Simulation summary

Crystal; Case; Method; Remark; Result
a-InGaZnO4 (cooling rate 3 K/ps); "O atom (bonded to 1 Ga and 2 Zn; 2.75 Å from the defect) at interstitial H (charge -1; as a hydroxyl; nearest metals Ga at 2.4 Å, In at 2.4 Å, Zn at 2.4 Å, In at 2.7 Å and Ga at 3.4 Å)"; HSE06 on r2SCAN geometries; "such values missed their lab check; a learned potential made the glass; metals trap two of the electrons, and in HSE06 such forms are almost never as stable as charge +1; includes a lasting rearrangement of the glass"; ¹⁷O C_Q 4.93 MHz
pseudomorphic Mo on Nb(100); 2 monolayers; r2SCAN+rVV10; -; "workfunction 3.88 eV; nearest-neighbour distance between first-layer atoms and substrate Nb atoms 2.86 Å; average Bader charge of the first-layer atoms -0.22 e; abs(ms) per atom in the topmost layer, Hirshfeld partitioning 1.03 μB; εd − EF (top layer) -0.06 eV"
gaseous [GaCl2(SH)]2; -; PBE0-D3(BJ); -; "central-atom-to-ligand Ga-Cl distance 2.130 Å; central-atom-to-ligand Ga-S distance 2.364 Å; intrinsic atomic orbital (IAO) charge of the central Ga atom 0.65 e; Q_Bader of the central Ga 1.53 e; separation of the two central atoms 3.167 Å"
clean amorphous HfO2 surface; etch step PF3(g) → F (on 1 Hf) + PF2 (on 1 O) (PF3 breaking its P-F bond), 1.19 nm² cell; RPBE//r2SCAN+rVV10; "not checked against measurements; one patch of a glass that a learned potential made"; "ΔE_ads before reaction (negative if bound) -0.03 eV; energy of reaction, separated reactants to product -1.17 eV"